Simulation summary

r²SCAN+rVV10 predicts that a free-standing (111) slab of monoclinic (P21/c) HfO₂ with 5 cation layers (with 1 × (3 O → 2 N) substitution on each surface per 49 Å² cell) (remark: not checked against measurements) has a percent change in the distance between cation planes 1 and 2 with respect to the bulk (counting inward from each surface and averaging the two) of -0.8 % and a percent change in the distance between cation planes 2 and 3 with respect to the bulk (counting inward from each surface and averaging the two) of 0.2 %.
r²SCAN+rVV10 gives a P-3m1 hexagonal La₂O₃ (0001) film, free-standing, 4 cation layers (3 O→NH substitutions per face per 53 Å² cell, 2×2, hkl relative to a 3.9 Å × 3.9 Å × 6.1 Å cell) (remark: not checked against measurements) a percent change in the distance between cation planes 1 and 2 with respect to the bulk (counting inward from each surface and averaging the two) of 1.1 % and a percent change in the distance between cation planes 2 and 3 with respect to the bulk (counting inward from each surface and averaging the two) of 0.2 %.